First-principles data

Pb2SbPO6 (Pmm2, #25)
functional: GGA-PBE
hole mass (harmonic mean over directions): 0.678 m_e